r²SCAN predicts that carbon substituted for silicon at the coincidence interface between silicon-terminated CoSi2(111) and nitrogen-terminated WC-structured TaN(0001) (preferred site, area per solute 0.86 nm², surface cell ratio 7:12, relative rotation 10.9°, residual TaN strain -2.2% / -2.2%) (remark: an idealized interface, with no sites tried inside the TaN; a lower structure may exist; the clean interface may be only metastable) has a r_min(C–Co) measured from the solute of 1.87 Å, a r_min(C–Si) measured from the solute of 2.09 Å, a net Bader charge of the C solute of -1.36 e and a carbon solute atomic volume from Voronoi analysis of 9.1 Å^3.